compound  functional  remark  ΔH_rxn at 298 K [kJ mol⁻¹]
homogeneous gas reaction MoO2Br2 + HCOOH → MoO(HCOO)(OH)Br2 (addition route)  PBE0-D3(BJ)//ωB97X-D3(BJ)  not checked against measurements  5.5